{"formula": "ZrTe2", "sg": "P-3m1", "case": "2D form, 2 layers thick", "xc": "PBE+D3(BJ)", "average nearest-neighbor distance [angstrom]": 2.885, "thickness d from the bottommost to the topmost atom [angstrom]": 10.25, "avg. interlayer spacing [angstrom]": 6.588}